Compound & Method & Result \\
\hline
hexagonal Be(0001) grown on orthorhombic CaSnO$_3$(001) & r2SCAN+rVV10 & d$_{min}$ (film–substrate) 1.55 Å; interfacial dipole shift 1.91 eV \\
hexagonal PtSb(10$\bar{1}$1) grown on tetragonal MgF$_2$(110) & r2SCAN+rVV10 & d$_{min}$ (film–substrate) 2.89 Å; interfacial dipole shift -0.57 eV \\
hexagonal Be(0001) grown on tetragonal Sr$_2$ZnN$_2$(001) & r2SCAN+rVV10 & d$_{min}$ (film–substrate) 3.14 Å; interfacial dipole shift 3.54 eV \\
orthorhombic YSi(010) grown on monoclinic Bi$_2$In$_4$S$_9$(101) & r2SCAN+rVV10 & d$_{min}$ (film–substrate) 2.68 Å; interfacial dipole shift -0.80 eV \\
monoclinic Pt$_5$Se$_4$(001) grown on monoclinic Gd$_3$BiO$_3$(100) & r2SCAN+rVV10 & d$_{min}$ (film–substrate) 2.30 Å; interfacial dipole shift 2.37 eV \\
tetragonal MoO$_2$(100) grown on C-type Lu$_2$Si$_2$O$_7$(110) & r2SCAN+rVV10 & d$_{min}$ (film–substrate) 2.13 Å; interfacial dipole shift 1.35 eV \\
rhombohedral PdCoO$_2$(0001) grown on hexagonal MoSe$_2$(0001) & r2SCAN+rVV10 & d$_{min}$ (film–substrate) 2.38 Å; interfacial dipole shift -0.11 eV \\
tetragonal TaO$_2$(110) grown on tetragonal GeO$_2$(100) & r2SCAN+rVV10 & d$_{min}$ (film–substrate) 1.85 Å; interfacial dipole shift -1.05 eV \\
cubic C(100) grown on antiferroelectric PbZrO$_3$(001) & r2SCAN+rVV10 & d$_{min}$ (film–substrate) 1.44 Å \\
face-centered cubic Rh(111) grown on orthorhombic BaZnOS(010) & r2SCAN+rVV10 & d$_{min}$ (film–substrate) 2.29 Å; interfacial dipole shift 1.40 eV \\
hexagonal NiAs(10$\bar{1}$0) grown on cubic GeTe(110) & r2SCAN+rVV10 & d$_{min}$ (film–substrate) 2.46 Å; interfacial dipole shift 0.34 eV \\
tetragonal CuAl$_2$(101) grown on tetragonal CuGaS$_2$(101) & r2SCAN+rVV10 & d$_{min}$ (film–substrate) 2.28 Å; interfacial dipole shift 0.15 eV \\
orthorhombic Y$_4$C$_5$(010) grown on tetragonal HgI$_2$(001) & r2SCAN+rVV10 & d$_{min}$ (film–substrate) 2.97 Å; interfacial dipole shift -1.31 eV \\
ζ-Fe2N-type V$_2$C(110) grown on cubic TiCoSb(110) & r2SCAN+rVV10 & d$_{min}$ (film–substrate) 2.17 Å; interfacial dipole shift -0.17 eV \\
orthorhombic Bi$_2$TeO$_6$(010) grown on cubic AlP(100) & r2SCAN+rVV10 & d$_{min}$ (film–substrate) 1.82 Å; interfacial dipole shift -1.23 eV \\
hexagonal LaZn$_5$(10$\bar{1}$0) grown on hexagonal CdS(10$\bar{1}$0) & r2SCAN+rVV10 & d$_{min}$ (film–substrate) 2.64 Å; interfacial dipole shift -1.41 eV \\